[DFT (r2SCAN)] MgIn4Sn in No. 187: theoretical band gap = 0.00 eV
[DFT (r2SCAN)] Sc4ZnC2S in P-6m2: theoretical band gap = 0.00 eV
[hybrid DFT (HSE06)] ScHf5N5 in No. 12: theoretical band gap = 0.00 eV
[hybrid DFT (HSE06)] Rh2(SO4)3 in R-3: theoretical band gap = 3.62 eV
[DFT (r2SCAN)] BaGd2Si3O10 in No. 11: theoretical band gap = 5.08 eV
[hybrid DFT (HSE06)] Cu2ReCl6 in No. 148: theoretical band gap = 2.14 eV
[r²SCAN+rVV10] TmScIn2Te4 in No. 10 (remark: 4f levels left out): theoretical band gap = 0.00 eV
[DFT (r2SCAN)] Ca2Zn3Al in No. 69: theoretical band gap = 0.00 eV